## ZnBaOTe in Cmcm
EV93 results
hole mass (harmonic mean over directions): 0.608 m_e

## AlPS₃ in C2/m
HLE16 results
remark: doubtful
hole mass (harmonic mean over directions): 0.837 m_e

## Rb3NbO4 in Imm2
r2SCAN meta-GGA results
remark: doubtful
hole mass (harmonic mean over directions): 4.016 m_e

## Au₂K₂RbCsSb₂ in Pm
r2SCAN-L results
remark: doubtful
hole mass (harmonic mean over directions): 1.520 m_e

## LiSrAs in P4/nmm
DFT (PBEsol) results
hole mass (harmonic mean over directions): 0.253 m_e
shear modulus (Hill average): 30.64 GPa
Young's modulus (Hill average): 74.15 GPa
elastic constant C11: 92.60 GPa
elastic constant C12: 16.49 GPa

## Zn4S2SeTe in P3m1
DFT (PBEsol) results
remark: doubtful: the gap is so narrow that the bands may be inverted
hole mass (harmonic mean over directions): 0.246 m_e

## Ga₂SeS₄ in C2/m
rVV10 results
hole mass (harmonic mean over directions): 0.745 m_e
shear modulus (Hill average): 14.41 GPa
Young's modulus (Hill average): 35.94 GPa
highest zone-centre vibration of the computed cell: 385.0 cm⁻¹
Poisson's ratio (Hill average): 0.247

## Hf₃TeS₂H₃Br₃ in Cm
optB88-vdW results
hole mass (harmonic mean over directions): 0.797 m_e
energy of mixing from HfSHBr and HfTeHBr in the R3m structure: 1.381 meV/atom